With DFT-PBEsol, we obtain for rock salt CaSe [Fm-3m] (biaxially strained by -3% in the (001) plane, cell otherwise fixed) a mean distance to the closest neighbouring atom of 2.846 Å, a minimum distance from Se to its nearest neighbors of 2.846 Å and a longest Se–neighbour distance in the first coordination sphere of 2.934 Å.